Simulation summary

crystal; case; functional; ¹⁴N quadrupole coupling constant e²qQ/h [MHz]; Voronoi atomic spin population ρ [electrons]
aluminum nitride (AlN); S-Si pair (S_{N}–Si_{Al}), charge +1, spin 1/2, about Cs symmetry, nucleus: N with 1 Si at 1.78 Å and 3 Al at 1.93 Å, 1.78 Å from the atom with the most spin; r2SCAN on HSE06 geometries; 1.02; 0.050
gallium nitride (GaN); Li-H pair (Li_{Ga}–H_{i}), charge +1, spin 1, about Cs symmetry, nucleus: N with 4 Ga at 1.94 to 1.96 Å, 3.0 Å from the atom with the most spin, mean of 2 alike; r2SCAN on HSE06 geometries; 0.37; 0.068